Within DFT-r2SCAN, LuPS [Pnma] is found to have a density of 7.15 g/cm³, an energy above competing phases of -7 meV/atom, a cohesive energy of 5.26 eV/atom and a states at Fermi level of 0.01 per eV per atom.

Within DFT-r2SCAN, CaFeOS [P63mc] is found to have a magnetic moment of 0.00 μB per atom.

MgNiSb [P4/nmm] was studied in DFT-PBEsol, where its calculated band gap equals 0.00 eV.

LiBaBSe3 [P212121] was studied in HSEsol, where its formation energy equals -1.16 eV per atom.

Within r²SCAN+U, NiMnF4 [Pmc21] is found to have a magnetic moment of 0.50 μB per atom.

Within DFT-PBE, Heusler GdCu2In is found to have a magnetic moment of 0.00 μB per atom.

Within G0W0@r²SCAN, BeMoN2 [R3m] (start: r²SCAN) is found to have a least direct gap by G0W0 from r2SCAN of 1.62 eV and an excess of the least direct gap over the band gap by G0W0 from r2SCAN of 0.13 eV.

CaIrAl4Si2 [P4/mmm] was studied in DFT-r2SCAN, where its calculated band gap equals 0.00 eV.